DFT results

At the HSE06 level, a defect pair of a Hf substitutional on Y and a F substitutional on O (HfY–FO) in C-type Y₂O₃ (charge -2, spin 1, on the Y site with 6 O at a mean 2.28 Å, about C1 symmetry, nucleus: Y with 5 O at 2.23 to 2.38 Å, with the most spin) (remark: hardly checked against measurements for such a metal; the orbital term is left out, and may be large; the isotropic part lacks core polarization) shows a ⁸⁹Y principal hyperfine coupling constant (smallest in magnitude) of -19.2 MHz, a ⁸⁹Y HFC principal value (middle in magnitude) of -21.3 MHz and a ⁸⁹Y hyperfine A-tensor eigenvalue of largest magnitude of -26.0 MHz.